Simulation summary

crystal	symmetry	system	method	remark	result
B1 magnesia	-	nitrogen at the oxygen position neighboring the magnesium vacancy (NO–VMg)	HSE06	N_O–v_Mg can rearrange into a lower defect	transition level above valence band (+1/-1) 2.01 eV; transition level below conduction band (+1/-1) 4.53 eV; transition level above valence band (-1/-2) 2.25 eV; transition level below conduction band (-1/-2) 4.29 eV; transition level above valence band (-2/-3) 4.38 eV; transition level below conduction band (-2/-3) 2.16 eV
chalcopyrite cadmium silicon diarsenide	I-42d, No. 122	arsenic vacancy (VAs)	DD-RSH-CAM	further charges may be stable	transition level above valence band (+3/+1) 0.07 eV; transition level below conduction band (+3/+1) 1.44 eV; transition level above valence band (+1/0) 0.37 eV; transition level below conduction band (+1/0) 1.14 eV; transition level above valence band (0/-1) 0.51 eV; transition level below conduction band (0/-1) 1.00 eV
monoclinic calcium titanosilicate	C2/c, No. 15	phosphorus at the silicon position (PSi)	r²SCAN with HSE06 band edges	further charges may be stable	transition level above valence band (+1/0) 3.90 eV; transition level below conduction band (+1/0) 0.79 eV
rhombohedral bismuth triselenide	-	bromine at the selenium position (BrSe), 6c site (0, 0, 0.21)	HSE06	further charges may be stable	transition level above valence band (+1/0) 0.79 eV; transition level below conduction band (+1/0) 0.00 eV